SevenNet-0+D3(BJ) (machine-learned potential) gives ZnSnO2 (Cm, #8) a lowest optical phonon at the zone centre (negative if imaginary) of 55.54 cm⁻¹.
PET-OMat-S (machine-learned potential) predicts that Sn3Si3CGe5 (P3m1, #156) has a lowest optical phonon at the zone centre (negative if imaginary) of 33.45 cm⁻¹.
DFT (PBEsol) gives ZnPdTi2 (P4/mmm, #123) (-1% biaxial strain parallel to (001)) a lowest optical phonon at the zone centre (negative if imaginary) of 110.6 cm⁻¹.
SevenNet-0 (machine-learned potential) gives Hf2PbBaO6 (Pmm2, #25) a lowest optical phonon at the zone centre (negative if imaginary) of 34.83 cm⁻¹.
DFT (PBEsol) predicts that InNaO2 (R-3m, #166) has a lowest optical phonon at the zone centre (negative if imaginary) of 146.8 cm⁻¹.
EAM (force field) gives NiFe2 (Cmme, #67) a lowest optical phonon at the zone centre (negative if imaginary) of -44.58 cm⁻¹.
PET-MAD-S 1.6 (machine-learned potential) predicts that rutile SnO2 (P4_2/mnm, #136) (+2% biaxial strain parallel to (001)) has a lowest optical phonon at the zone centre (negative if imaginary) of 107.9 cm⁻¹.
PET-OMAD-S (machine-learned potential) gives Mg2YCP (P4mm) a lowest optical phonon at the zone centre (negative if imaginary) of 140.0 cm⁻¹.
DFT (PBE) gives TiMg4N4 (P-43m, #215) a lowest optical phonon at the zone centre (negative if imaginary) of 191.2 cm⁻¹, a mean electronic relative permittivity of 6.349, a long-wavelength refractive index (mean over directions) of 2.520 and a birefringence (extraordinary less ordinary index) of 0.000.
DFT (PBEsol) predicts that ordered Hf0.5Ti0.5O2 (I-4m2, #119) (uniaxially strained by +1% along [001]) has a lowest optical phonon at the zone centre (negative if imaginary) of -90.19 cm⁻¹, a mean electronic relative permittivity of 5.403, a long-wavelength refractive index (mean over directions) of 2.324 and a birefringence (extraordinary less ordinary index) of -0.143. Experimentally, Hf0.5Ti0.5O2 (orthorhombic, Pbcn) has a refractive index of 2.08 (film, at 550 nm, as deposited, XPS Hf:Ti 0.48:0.52).
PET-OMat-S (machine-learned potential) gives Co2CdO3 (P3m1, #156) (remark: not the ground state) a lowest optical phonon at the zone centre (negative if imaginary) of 45.40 cm⁻¹.
GFN1-xTB (tight binding) gives Ge3Si (P-6m2) a lowest optical phonon at the zone centre (negative if imaginary) of 43.86 cm⁻¹.
WC predicts that NaAgAs (P63/mmc) has a lowest optical phonon at the zone centre (negative if imaginary) of 31.64 cm⁻¹.
GFN1-xTB (tight binding) predicts that CGeSi14 (P-42m) has a lowest optical phonon at the zone centre (negative if imaginary) of 93.68 cm⁻¹.
DFT-LDA gives brucite MgH2O2 (P-3m1) a lowest optical phonon at the zone centre (negative if imaginary) of 295.4 cm⁻¹.
DFT (PBE) predicts that NaAu2ClBr2 (P3m1, #156) (external pressure of 1 GPa) has a lowest optical phonon at the zone centre (negative if imaginary) of -79.16 cm⁻¹.
PET-OMat-S (machine-learned potential) predicts that SnGaZr6 (P-6m2, #187) has a lowest optical phonon at the zone centre (negative if imaginary) of 87.97 cm⁻¹.
PET-OMat-S (machine-learned potential) gives ordered AlP0.6As0.4 (R3m, #160) a lowest optical phonon at the zone centre (negative if imaginary) of 57.63 cm⁻¹.
PET-OMAD-S (machine-learned potential) gives Hf3VAlSi3 (Pm) a lowest optical phonon at the zone centre (negative if imaginary) of 99.32 cm⁻¹.
DFT (PBEsol) predicts that t-HfO2 (external pressure of 12 GPa) has a lowest optical phonon at the zone centre (negative if imaginary) of 115.6 cm⁻¹.
PET-MAD-S 1.6 (machine-learned potential) predicts that AlLiPF (P6_3mc, #186) has a lowest optical phonon at the zone centre (negative if imaginary) of -152.3 cm⁻¹.
PET-OMAD-S (machine-learned potential) predicts that tetragonal TlSe has a lowest optical phonon at the zone centre (negative if imaginary) of 17.29 cm⁻¹.
MACE-MPA-0 (machine-learned potential) gives Nb2TaC3 (Cmmm, #65) a lowest optical phonon at the zone centre (negative if imaginary) of 113.9 cm⁻¹.
BLYP predicts that Co3Mn (Pm-3m, #221) (lattice fixed to that of MnZn3) has a lowest optical phonon at the zone centre (negative if imaginary) of 13.65 cm⁻¹.
PBE+D3(BJ) predicts that Li3SI (R3, #146) has a lowest optical phonon at the zone centre (negative if imaginary) of 39.59 cm⁻¹.
PET-OMAD-S (machine-learned potential) gives CoNiAl2 (P4/mmm) (at 3 GPa) a lowest optical phonon at the zone centre (negative if imaginary) of 187.8 cm⁻¹.
SevenNet-0 (machine-learned potential) predicts that LaZrFe4Si4 (C2/m) has a lowest optical phonon at the zone centre (negative if imaginary) of 100.5 cm⁻¹.
PET-OMat-S (machine-learned potential) predicts that SnPb2Si3Ge6 (P31m) (-2.4% biaxial strain in the (0001) plane) has a lowest optical phonon at the zone centre (negative if imaginary) of 40.58 cm⁻¹.
DFT (PBE) gives Al2GaNAs2 (P3m1, #156) a lowest optical phonon at the zone centre (negative if imaginary) of 59.45 cm⁻¹.
rigid-ion Morse (force field) gives ordered Mg0.75Zn0.25O (Pm-3m, #221) (+1% biaxial strain parallel to (001)) a lowest optical phonon at the zone centre (negative if imaginary) of 174.4 cm⁻¹.
DFT (PBE) predicts that B2 RuTi (Pm-3m, #221) (uniaxially strained by -1.2% along [110]) has a lowest optical phonon at the zone centre (negative if imaginary) of 217.8 cm⁻¹.
PET-OMat-S (machine-learned potential) predicts that GaBAsSb (R3m, #160) has a lowest optical phonon at the zone centre (negative if imaginary) of 66.43 cm⁻¹.